aluminum nitride, complex of a Zr dopant on an Al site and a S dopant on a N site, charge state 0, S = 1, approximately C_3v symmetry by PBEsol on HSE06 geometries → total net spin on aluminum atoms 0.49 electrons, total net spin on nitrogen atoms 0.43 electrons, total net spin on sulfur atoms 0.15 electrons, total net spin on zirconium atoms 0.93 electrons
interstitial La in amorphous GeO2, energetically preferred site of each cell, arithmetic mean over cells by PBEsol on r2SCAN geometries (remark: not checked against measurements; a learned potential made the glass; charge or spin leaves the guest in some cells) → (+/0) charge transition level above the VBM 3.34 eV
aqueous cleavage of the Si-O bond of Si(OH)3-OPO(OH)2 (a cluster model of phosphosilicate glass) by HF with HCl, associative mechanism, 3 additional explicit waters, preformed etchant complex at 1 mol/L by PBE0-D3(BJ)/SMD//B3LYP-D4 (remark: this method missed its lab check; the change with temperature is unreliable) → log10 of the per-bond transition state theory rate in s⁻¹ at 80 °C with 1 M preformed etchant complex 5.7
α-cristobalite SiO2(101) slab bearing 4.9 single silanols (≡Si-OH) per square nanometer of surface, band of the O-H stretch of hydrogen-bonded OH bonded to Hf and Si (one mode per cell) at the reacting site after the step O-HfCl3* + H2 → O-HfHCl2* + HCl (earlier: HfCl4 binds at O-H and loses Cl as HCl), 1.6 nm² surface cell by rev-vdW-DF2 (remark: not checked against measurements; the product may have lower forms) → IR intensity per cell with the field normal to the surface 1.0 km/mol
In2O3 (Ia-3) with S on 1.04% of the O sites (4.8×10²⁰ cm⁻³), periodic array of neutral dopants, at the undoped r2SCAN lattice, no spin-orbit coupling by TASK on r2SCAN geometries (remark: not checked against measurements) → calculated band center of the S p-derived in-gap state above the valence band edge 0.43 eV, calculated S p gap-state band bottom, measured from the valence-band maximum 0.42 eV, calculated top of the S p level in the gap, above the valence band edge 0.44 eV, occupation of the in-gap S p state 100 %, fraction of the S p level in the band gap residing on S 25 %
gaseous ZnEt2(OH2), name: aquadiethylzinc by G0W0@ωB97X-D3(BJ)//ωB97X-D3(BJ) (remark: not checked against measurements) → binding energy of occupied level 2, counted from the highest, with levels of like energy grouped 9.9 eV, binding energy of occupied level 3, counted from the highest, with levels of like energy grouped 11.8 eV, binding energy of occupied level 4, counted from the highest, with levels of like energy grouped 12.0 eV, binding energy of occupied level 5, counted from the highest, with levels of like energy grouped 12.2 eV, binding energy of occupied level 6, counted from the highest, with levels of like energy grouped 12.5 eV, binding energy of occupied level 7, counted from the highest, with levels of like energy grouped 13.2 eV
H/Si0.5Ge0.5(100)-(2×1) with 1 H on every dimer atom, reaction Si-H* + Sn(NMe2)4 → Si-Sn(NMe2)3* + HNMe2 (ligand exchange on a hydrogen-ended surface), 1.22 nm² supercell by HSE06-D3(BJ)//r2SCAN+rVV10 (remark: not checked against measurements; one random arrangement of the alloy; the saddle may be that of another motion) → activation barrier, largest rise from a minimum to a saddle 0.49 eV, transition state energy with respect to the isolated reactants -0.34 eV, reverse barrier (largest rise from a minimum to a saddle) 0.57 eV
a-InZnO (In:Zn = 1:5), O atom (bonded to 2 In and 2 Zn; 3.71 Å from the defect) at an O vacancy holding one H (charge +1; as H on metal; the missing O was bonded to 2 In and 2 Zn; nearest metals Zn at 2.0 Å, In at 2.2 Å, Zn at 2.3 Å, In at 2.4 Å and In at 2.8 Å) by r²SCAN (remark: not checked against measurements; a learned potential made the glass; without the cell's charged background, about 0.2 eV higher per unit of positive charge; with the core hole its sign may differ) → initial-state oxygen 1s core-electron binding energy minus its mean value in the film without defects -0.19 eV, initial-state ΔBE(O 1s) vs. the same atom without the defect 0.15 eV
SiO2/Si(110) interface, O atom (bonded to 2 Si at 1.60 to 1.68 Å with an angle of 124°; 3.2 Å from the defect's centre; 4.3 Å into the amorphous SiO2 from the interface) at a Si dangling bond (backed by two O and one Si) with added O (charge -1; 1.8 Å into the amorphous SiO2 from the interface) in a stack by r2SCAN ΔSCF on HSE06 geometries (remark: atoms' shifts narrowly missed their lab check; one small model of the interface) → O 1s CLS vs. the same atom with the defect absent -1.50 eV
bare Co(0001), C atom (bonded to 2 H, N and C) of intact adsorbed BuNH2, coverage 1.19 per nm² by r2SCAN ΔSCF on r2SCAN+rVV10 geometries (remark: not checked against measurements) → initial-state part of the C 1s shift (relative to C bonded to 2 H, N and C in gaseous BuNH2, after adding the adsorbate-free surface's work function) 1.81 eV
Pca2₁ HfO2 with 6.25% Er on cation sites, compensated by vacancies on 1.56% of O sites, (111) epitaxial film, biaxial strain of +2%, alloy modelled by one Hf30Er2O63 SQS, spatially uniform switching by oxygen transit through the metal planes, via Pbcm by r2SCAN+rVV10 (remark: not checked against measurements) → ferroelectric switching barrier 176.3 meV per formula unit, reaction energy of polarization switching, E_final − E_initial, without dopant rearrangement -2.6 meV per formula unit, half the switched polarization along c 70.5 μC cm⁻², out-of-plane spontaneous polarisation 40.1 μC cm⁻²
cubic calcium fluoride, complex of an interstitial H atom and a Na dopant on a Ca site, ground-state configuration in each charge state by HSE (remark: not checked against measurements) → relaxation volume in charge state 0 5.0 Å^3, (dE_f/dε_∥)_min over orientations, (001) biaxial strain, tension positive, q = 0 -75 meV/%, upper bound over defect orientations of the formation energy change per unit tensile biaxial strain in the (001) plane, defect charge 0 -21 meV/%, minimum ∂E_form/∂ε over orientations, uniaxial tension along [110] with lateral relaxation, charge state 0 -46 meV/%, rate of change of the formation energy with uniaxial-stress tensile strain along [110], q = 0, highest value over orientations 7 meV/%